First-principles data

non-crystalline SiO2 carrying 4.1 OH per nm² of surface, C atom (in a molecule with no bond to the surface; bonded to H and 2 N) of intact adsorbed imidazole, at a coverage of 0.69/nm² | PBEsol ΔSCF on r2SCAN+rVV10 geometries (remark: not checked against measurements; one small patch, and a learned potential made the glass; the surface is metastable, as it has a lower form) | core-level C 1s binding-energy shift (relative to C bonded to H and 2 N in gaseous imidazole) -0.16 eV
bare Mo(110) slab, C atom (in C4H10Ga; bonded to 2 H, C and Ga, and to Mo of the surface) of reacted GaEt3 (split into C4H10Ga (on Mo) and C2H5 (on Mo)), at a coverage of 0.89/nm² | PBEsol ΔSCF on r2SCAN+rVV10 geometries (remark: not checked against measurements; other products may be lower) | core-level C 1s binding-energy shift (relative to C bonded to 2 H, C and Ga in gaseous GaEt3, after adding the adsorbate-free surface's work function) -1.04 eV
Ru(0001)-(2×2) with 0.25 ML of O in hcp sites, C atom (bonded to 3 H and C; C-C 1.52 Å) of intact adsorbed SiMe3(NEt2), at a coverage of 0.99/nm² | PBEsol ΔSCF on r2SCAN+rVV10 geometries (remark: not checked against measurements; the hole is probably overscreened in this small cell) | core-level C 1s binding-energy shift (relative to C bonded to 3 H and C in gaseous SiMe3(NEt2), after adding the adsorbate-free surface's work function) -0.02 eV
non-crystalline HfO2 carrying 6.7 OH per nm² of surface, C atom (in CO2; bonded to 2 O, and to O of the surface) of reacted CO2 (turned into CHO3 (with OH from the slab, on Hf)), at a coverage of 0.84/nm² | PBEsol ΔSCF on r2SCAN+rVV10 geometries (remark: not checked against measurements; one small patch, and a learned potential made the glass; other products may be lower; less sure, as electrons probably drifted into a level that the hole pulls down) | C 1s CLS relative to C coordinated to 2 O in an isolated CO2 molecule -3.45 eV